First-principles data

r2SCAN molecular dynamics predicts that one impact of a neutral 25 eV Ar atom on Si0.5Ge0.5(100)-(2×1):H surface with one H bonded to each dimer atom (normal incidence at 0 K, aimed 0.1 Å off the highest Si, the path missing an H 1.4 Å above the top by 0.50 Å and a top-level Si by 0.10 Å, z measured downward from the host's highest atom, negative above it) (remark: one trajectory, not a mean) has a kinetic energy of the projectile (at 1.2 fs) of 25.00 eV, a kinetic energy of the projectile (at 7.1 fs) of 24.88 eV, a kinetic energy of the projectile (at 13.1 fs) of 23.98 eV, a kinetic energy of the projectile (at 18.9 fs) of 21.07 eV, a kinetic energy of the projectile (at 25.5 fs) of 17.56 eV and a kinetic energy of the projectile (at 32.5 fs) of 7.73 eV.
HSE gives Ga on Zr's site next to Ta on Zr's site in monoclinic ZrO2 [P21/c] (charge +1, spin 1/2, about C1 symmetry, nucleus: Zr with 7 O at 2.04 to 2.27 Å, 2.27 Å from the atom with the most spin) (remark: a lower, rearranged state exists) a quadrupole coupling eQVzz/h of ⁹¹Zr of -34.2 MHz, a field-gradient asymmetry η of 0.24, a net spin on the atom (in its Voronoi cell) of -0.013 electrons, a net s spin on the atom (in its PAW sphere) of -0.002 electrons, a net p spin on the atom (in its PAW sphere) of -0.001 electrons and a net d spin on the atom (in its PAW sphere) of -0.009 electrons.
rev-vdW-DF2 predicts that the reaction TaH2Cp2* → TaH2(Cp)* + (Cp)* on N-terminated ε-TaN(10-11) (remark: this method missed its lab check; an adsorbate's ring lies on the surface, and has nearly left its metal) has an activation barrier from the adsorbed reactant of 0.44 eV.
LC-ωPBE-D3(BJ)/SMD//B3LYP-D4 gives the aqueous reaction Si(OH)3(OC(O)(CH3)) + H3PO4 → CH3COOH + Si(OH)3(OP(O)(OH)2) (pure water as a continuum only, non-dissociated solutes at 1 mol/L) (remark: checked against only a few measurements) a Gibbs energy of reaction at 25 °C of -18.5 kJ/mol.
r2SCAN+rVV10//rev-vdW-DF2 gives bond scission in Al(CH3)2Cl* to give Al(CH3)Cl* and CH3* on Al-terminated RuAl(100) with a pre-existing F adlayer of 13.0 atoms per nm² (1.07 nm² of surface per periodic cell) (remark: the same calculation in rev-vdW-DF2 missed its lab check on clean surfaces' barriers; the barrier may be too high, as the path starts above the reactants' lowest state; the surface itself rearranges; the layer rearranges into a higher form than its reference, and a lower one may exist; any barrier to entering the layer is left out) an energy of the transition state relative to the gas-phase reactant of -0.84 eV.
r2SCAN+rVV10 gives the band of the scissor of NH2 bonded to Hf (mixed with the scissor of NH2 bonded to Hf and Si; 2 modes per cell) at the reacting site after the step N-HfCl(NH2)2* + NH3 → N-Hf(NH2)3* + HCl (earlier: HfCl4 binds at N-H and loses Cl as HCl, then NH3 replaces the grafted group's Cl with NH2, releasing HCl (twice)) on β-Si3N4(0001) with 6.0 NH2 and 6.0 NH per nm² (1.5 nm² cell) (remark: such values missed their lab check in r2SCAN+rVV10; the product may have lower forms) a harmonic wavenumber (intensity-weighted mean) of 1536 cm-1 and a harmonic wavenumber with D in place of H of 1138 cm-1.
HSE predicts that Ga replacing As near the interface of Al2O3 on As-terminated GaAs(001) (9.4 Å into the GaAs from interface 2, the lower As-terminated (001) face of GaAs against Al2O3, at a site bonded to 4 Ga) (remark: one site in one model; one charge is only metastable; not converged with the cell's size; this method missed its lab check) has a transition level above valence band of amorphous Al2O3 (+1/0) of 3.69 eV and a transition level below conduction band of amorphous Al2O3 (+1/0) of 1.75 eV.
r2SCAN ΔSCF gives an In atom (neighbours O at 2.11, 2.11, 2.18, 2.19 and 2.32 Å; H at 1.97 Å; nearest metal In at 3.22 Å; 1.97 Å from the defect) at an O vacancy holding one H (charge -1; as H on metal; the missing O was bonded to 3 In; nearest metals In at 1.7 Å, In at 2.3 Å, In at 2.5 Å, In at 3.0 Å and In at 3.0 Å) in amorphous In-Zn-O with In:Zn = 2:1 (remark: not checked against measurements; a learned potential made the glass; the structure isn't a minimum in HSE06; it may ionize in a larger cell; metals trap two of the electrons, and in HSE06 such forms are almost never as stable as charge +1; without the cell's charged background, about 0.2 eV higher per unit of positive charge) a core-level In 3d binding-energy shift (relative to its element's mean in the defect-free film) of 0.07 eV.
ωB97M(2) with measured sublimation enthalpies and rev-vdW-DF2's formation energy of the solid gives the reaction 2 Ni(EtCp)2(g) + SiH2I2(g) → Ni2Si(s) + 4 cyclo[C(CHCH3)CHCHCHCH](g) + 3 H2(g) + I2(g) (remark: the same calculation in ωB97M-V missed its lab check) a reaction enthalpy at 298 K of 4.65 eV.
r²SCAN predicts that Bi in solid solution in Si2Zr [Cmcm] (chemical potentials bounded by the elemental phases or spontaneous vacancy formation, competing compounds not considered) (remark: this method missed its lab check) has an equilibrium activation energy of diffusion by Si vacancies, from its most stable site (Zr-rich) of 0.68 eV and an equilibrium activation energy of diffusion by Si vacancies, from its most stable site (Si-rich) of 1.47 eV.
rev-vdW-DF2 predicts that H2(ads) → 2 H(ads) on Ir(111) with 5.8 preadsorbed N atoms per nm² (1.03 nm² of surface per periodic cell) (remark: not checked against measurements; a stray imaginary mode, so a lower structure may lie near) has a reaction energy (each species adsorbed separately) of -0.85 eV.
GGA-PBEsol predicts that diffusion of the Co self-interstitial along the coincidence interface of Si-terminated CoSi2(111) with bcc Ta(110) (commensurate 5:8 supercell, rotated 24.7°, with Ta strained 0.5%/-1.5%) (remark: the same calculation in r2SCAN missed its lab check; an idealized interface) has a segregation energy from the same defect in bulk CoSi2 (negative if bound) of 0.14 eV.
PBEsol on r2SCAN+rVV10 geometries predicts that rutile TiO2 with 1 La for Ti and 1 Cl for O in 16 formula units (lowest arrangement found, stress-free, space group Cm, the ideal rutile cell's axes a ≤ b) (remark: this method missed its lab check; the rutile cell can't hold a distortion that may lower it; its symmetry isn't settled) has an optical permittivity along a of 6.31, an optical permittivity along b of 6.31 and an optical permittivity along c of 7.62.
BEEF-vdW on rev-vdW-DF2 geometries gives an ordered monolayer of the phosphonic acid C7H9O3P (R-PO(OH)2 → RPO3H* + ½ H2, R = benzyl) on bare Ta(110) (3.72 molecules per nm², 2 per cell) (remark: not checked against measurements) a reaction energy per molecule (from the uncoated surface and the gas, negative if favourable) of -2.96 eV and a work function of the uncoated surface of 5.00 eV.
PBEsol on HSE06 geometries predicts that a fluorine-for-oxygen substitution paired with an aluminum-for-germanium substitution (FO–AlGe) in hexagonal GeO2 (charge -1, spin 1/2, about C1 symmetry, nucleus: Al with 3 O at 1.72 to 1.74 Å and 1 F at 1.73 Å, part of the defect, 3.28 Å from the atom with the most spin) (remark: this charge is never the stable one; the isotropic part lacks core polarization) has an isotropic ²⁷Al hyperfine coupling a of 3.95 MHz and an axial ²⁷Al hyperfine coupling b (A∥ = a + 2b) of 0.57 MHz.
r2SCAN+rVV10//rev-vdW-DF2 gives CH3CH(CH3)OH* → CH3CH(CH3)O* + H* on ethylbenzene-precovered Ru(0001) (1.3 molecules/nm²) (1.59 nm² cell, PhEt: ethylbenzene) (remark: the same calculation in rev-vdW-DF2 missed its lab check on clean surfaces' barriers) an activation barrier from the adsorbed reactant of 0.59 eV.